Simulation summary

MgCd2Se3 (Cmc21), -1% biaxial strain in the (001) plane; DFT-HSE06; theoretical minimum vertical band gap 2.216 eV; strain energy per atom 1.488 meV atom⁻¹; average in-plane stress (σ_xx + σ_yy)/2 (tensile > 0) -0.854 GPa